Simulation summary

DFT (r2SCAN) run on OsMo2Ta3 (Cmmm) finished: K0 = 264 GPa